Calculations on Ga4GeSb2Se [I-42m, No. 121] with r2SCAN yield a volume of 26.3 Å³/atom.
With PBEsol, we obtain for Pb2SnMg2Se5 [I4mm, No. 107] an orientationally averaged effective hole mass (harmonic average) of 0.175 mₑ.
With PBEsol, we obtain for Ru4CoPtAl6 [P4/mmm, No. 123] ((001)-plane biaxial strain: -1%) a calculated band gap of 0.00 eV.
Calculations on CoRu6 [R-3m, No. 166] with PBEsol+DMFT yield a calculated band gap of 0.00 eV.
Calculations on Ta3Zr2CN4 [P3m1, No. 156] with r2SCAN yield a mean density of states in a window of roughly ±0.2 eV centred on E_F of 0.508 states/eV per atom.
Calculations on SrMnSn [P4/nmm, No. 129] (pressurized to 1 GPa) with PBEsol yield a magnetization M of 0.00 μ_B/atom.
With HISS, we obtain for C4H12Br4FeP [F-43m, No. 216] (pressurized to 1.5 GPa) a calculated band gap of 3.49 eV.
Calculations on Cu3In [Pmmn, No. 59] with BEEF-vdW yield a mean density of states in a window of roughly ±0.2 eV centred on E_F of 0.339 states/eV per atom.
Calculations on BaSbS2F [P2_1/c, No. 14] with r²SCAN+D3(BJ)-ATM yield a volume of 25.6 Å³/atom.
With HSE06+D3(BJ), we obtain for W2HfS2Se2Te2 [P3m1, No. 156] a calculated band gap of 0.00 eV.
With PBEsol+DMFT, we obtain for Ir4Mn [C2/m] (at 2 GPa) a calculated band gap of 0.00 eV.
With PBEsol, we obtain for Al6N5As [R3, No. 146] ((0001)-plane biaxial strain: +0.5%) a m_e* of 0.24 mₑ.
With r2SCAN, we obtain for Ti3AlC2 [P63/mmc] (-3% biaxial strain in the (11-20) plane, other dimensions held) a mean density of states in a window of roughly ±0.4 eV centred on E_F of 0.281 states/eV per atom, an energy relative to the unstrained structure of 32.18 meV/atom and a mean biaxial stress (tension positive) of -14.53 GPa.
Calculations on YbScRh2Te2 [P-4m2] with r2SCAN yield a unit-cell edge length a of 4.497 Å, a unit-cell parameter c of 6.392 Å, a theoretical density of 8.723 g/cm3, an average distance from each atom to its closest neighbor of 2.736 Å, a shortest Rh nearest-neighbour distance of 2.688 Å and a longest Rh–neighbour distance in the first coordination sphere of 2.833 Å.
With vdW-DF2, we obtain for CrRhPtPd [P4mm, No. 99] a magnetization M of 0.00 μ_B/atom.
With PBEsol, we obtain for Li2InBS4 [I-4, No. 82] a calculated band gap of 2.98 eV.